Simulation summary

Pd3AuSb8 [R-3]
functional: r2SCAN
N_4d(E_F) of Pd in states/(eV·Pd atom): 0.18
N_5d(E_F) of Au in states/(eV·Au atom): 0.12
N_5s(E_F) of Sb in states/(eV·Sb atom): 0.051
N_5p(E_F) of Sb in states/(eV·Sb atom): 0.28

AgAuHF6 [P1, #1]
functional: r2SCAN
V/N: 13.9 Å3/atom

Mg2ZrN2 [P-3m1, #164]
functional: r2SCAN+rVV10
N(E_F): 0.24 per eV per atom

ScNi2In [P63/mmc, #194]
functional: r2SCAN
N(E_F): 0.77 per eV per atom

Ti6Sn2Si [P-62m, #189]
functional: r2SCAN
Si 3p electron count per atom (filled states): 3.2
mean energy of the filled silicon 3p states measured from the Fermi level: -3.05 eV

Ba4La2Ti3Nb2O18 [R-3m, #166]
functional: HSE06
calculated direct band gap: 3.83 eV
calculated band gap with SOC: 3.83 eV

LaZnIn3 [I4mm, #107]
functional: r2SCAN
volume-normalized absorption cross section of a small nanosphere in water (400–700 nm): 11 μm²/μm³
volume-normalized absorption cross section of a small nanosphere in water (700–1350 nm): 4.0 μm²/μm³

Ni3Sb2Se2 [C2/m, #12]
functional: r2SCAN
average net Bader charge per Ni atom: 0.10 e
average net Bader charge per Sb atom: 0.31 e
average net Bader charge per Se atom: -0.45 e